First-principles data

compound  case  method  sheet deformation energy [eV]
one scandium atom on an unsupported 1H-phase MoTe2 monolayer with one tellurium vacancy on the upper side  at the energy maximum along the penetration reaction coordinate  r2SCAN+rVV10  3.40